compound & space group & case & functional & remark & result \\
\hline
Ni3Bi2Te2 & C2/m & - & PET-OMat-S (machine-learned potential) & - & E$_{f}$ -0.13 eV per atom \\
Y-Au-Zn compound Y$_{3}$Au$_{2}$Zn & P4/mmm & - & WC & - & density of states within about 0.2 eV of the Fermi energy 0.706 states/eV per atom \\
Fe-Pd compound FePd$_{8}$ & I4/mmm & - & HSE06 & - & largest local spin magnetic moment μ$_{spin}$ 3.844 μB \\
beryllium mercury telluride BeHg$_{2}$Te$_{3}$ & P3m1 & Bi on the Te site ($\mathrm{Bi_{Te}}$) (site 4 of 6), substitution level 1/24 & OFR2 & doubtful: the moment doesn't fit the electron count, so bands are partly filled on this k-mesh & total magnetization of the cell 0.729 μB; largest local spin magnetic moment μ$_{spin}$ 0.124 μB \\
Si8C5Ge3 & Cm & P substituting for Ge (site 1 of 3), 1 in 6 & BEEF-vdW & - & density of states within about 0.4 eV of the Fermi energy 0.131 states/eV per atom \\
magnesium cadmium zinc telluride MgCdZn$_{3}$Te$_{5}$ & - & film, in (010) orientation,, approximately 9 Å thick, indexed in the unit cell of the ordered structure & r2SCAN & - & electron affinity (EA) 3.19 eV \\
Cs-K-Cd-Pb compound CsKCdPb & Ama2 & Ga on the Pb site ($\mathrm{Ga_{Pb}}$), substitution level 1/8 & LDA & doubtful & total magnetization of the cell 0.000 μB; largest local spin magnetic moment μ$_{spin}$ 0.000 μB \\
Sr-Mg compound Sr$_{5}$Mg & P$\bar{6}$2m & (10$\bar{1}$0) surface, 6.1 Å thin film & r2SCAN & doubtful & density of states within about 0.2 eV of the Fermi energy 1.332 states/eV per atom \\
hafnium copper silicide Hf$_{3}$Cu$_{4}$Si$_{2}$ & P$\bar{6}$2m & Co on the Cu site ($\mathrm{Co_{Cu}}$) (12-fold site), substitution level 1/12 & r2SCAN & - & substitutional energy 0.03 eV \\
Zr-Ir-Co-Zn compound ZrIrCoZn & F$\bar{4}$3m & (110) surface, 10.8 Å thin film & HISS+SOC & doubtful: it includes the strain energy of another functional's geometry & surface energy per unit area 2.33 J/m² \\
Eu-Zn-Cu-Ga compound Eu$_{4}$Zn$_{7}$CuGa$_{8}$ & I$\bar{4}$2m & - & r2SCAN & not the ground state & E$_{f}$ -0.45 eV per atom \\
HfSi2 & C2/c & Zn substituting for Hf, 1 in 10 & PET-OMAD-S (machine-learned potential) & - & substitutional energy 3.57 eV \\